First-principles data

Within PBEsol, the (11-20) surface of MgPbSnS3 in P3m1 (4.0 Å film) is found to have an ionization energy of 5.11 eV. a rhombohedral InGaO₂(101̄0) slab in R3̄m (3.5 Å film) was studied in LDA, where its work function Φ equals 5.33 eV. Within r²SCAN, orthorhombic TaV₅CrGa in Pmm2 is found to have a bulk modulus K of 196 GPa. Within PBEsol, an orthorhombic BiAsS₃(010) slab in Pnma (7.5 Å film) is found to have a surface formation energy of 0.38 J/m².